At the r2SCAN ΔSCF level, a complex of Hf-site Y and O-site F in ordered Hf0.5Zr0.5O2 [Pc] (polar orthorhombic phase, Hf and Zr in alternate (001) planes, charge -2, on the O site with 2 Zr at 2.04 to 2.16 Å and 1 Hf at 2.13 Å, atom: Y with 7 O at 2.15 to 2.56 Å and 1 F at 2.35 Å, part of the defect) (remark: such values missed their lab check, which had only other elements) shows an initial-state part of the Y 3d shift (relative to Y on Hf's site at charge -1) of 0.16 eV.